ordered Pt2Ge0.5Si0.5 (P-6m2), cell parameters taken from Co4GeSi
functional: GGA-PBE
density of states within about 0.2 eV of the Fermi level: 0.382 states/eV per atom

CoNi2Si6 (Immm), under biaxial strain of -1.5% in the (001) plane
functional: GGA-PBEsol
density of states within about 0.2 eV of the Fermi level: 0.134 states/eV per atom

VMn2Hf (Fm-3m)
functional: GGA-PBE
density of states within about 0.2 eV of the Fermi level: 0.712 states/eV per atom
mean Fermi velocity: 3.770 10⁵ m/s
spin polarisation near the Fermi level: -25.56 %
largest spin moment on one atom: 0.518 μB

Nb2ZrO6 (Immm)
functional: GGA-PBEsol
density of states within about 0.2 eV of the Fermi level: 0.993 states/eV per atom

MnFeCo3Ni3 (P-4m2), under biaxial strain of +3.6% in the (001) plane
functional: GGA-PBEsol
density of states within about 0.2 eV of the Fermi level: 1.088 states/eV per atom
spin polarisation near the Fermi level: -10.63 %
largest spin moment on one atom: 2.920 μB
energy relative to the unstrained cell: 16.59 meV/atom
mean in-plane stress, positive in tension: 6.476 GPa

AgCuCoSn (F-43m)
functional: GGA-PBEsol
density of states within about 0.2 eV of the Fermi level: 0.686 states/eV per atom
mean Fermi velocity: 4.569 10⁵ m/s
spin polarisation near the Fermi level: -31.53 %
largest spin moment on one atom: 0.636 μB

V2WNb2C5 (R-3m), under biaxial strain of +1% in the (0001) plane
functional: GGA-PBEsol
density of states within about 0.2 eV of the Fermi level: 0.515 states/eV per atom
energy relative to the unstrained cell: 3.301 meV/atom
mean in-plane stress, positive in tension: 5.500 GPa

CuPt-ordered GaAs0.5Sb0.5 (R3m), uniaxially strained by -1.5% along [0001]
functional: r2SCAN meta-GGA
remark: doubtful
density of states within about 0.2 eV of the Fermi level: 0.011 states/eV per atom